According to r²SCAN, the (001) surface of TiPd₂Cu (Pmmn, #59) has a work function of 4.66 eV.
At the rev-vdW-DF2 level, the (0001) surface of PdTe₂ (palladium ditelluride) (P3̄m1, #164) shows a work function of 4.94 eV.
At the r²SCAN level, the (0001) surface of Y₃Cu₂Al₇ (R3̄m, #166) shows a work function of 3.14 eV.
According to r²SCAN, the (100) surface of HfTa₃Ga₂ (Fmm2, #42) has a work function of 4.64 eV.
At the PBEsol level, the (107) surface of Pd₃Pt₂ (I4/mmm, #139) shows a work function of 5.39 eV.
According to r²SCAN, the (113) surface of Fe₃Ir₈ (C2/m, #12) has a work function of 5.22 eV.
According to PBEsol, the (221) surface of L12 YPd₃ has a work function of 4.02 eV.
According to r²SCAN, the (202̄5) surface of Zr₂Nb₃Re (R3̄m, #166) has a work function of 3.57 eV.
At the r²SCAN level, the (112) surface of Ti5N2 (C2/c) shows a work function of 4.07 eV.
According to r²SCAN, the (101̄1) surface of Co₃Ga₂ (R3̄m, #166) has a work function of 4.55 eV.
At the r2SCAN+rVV10 level, the (010) surface of TlAuBr₃ (Cmc2₁, #36) shows a work function of 6.02 eV.
At the r2SCAN+rVV10 level, the (0001) surface of Bi₃Se₄ (R3̄m, #166) shows a work function of 4.68 eV.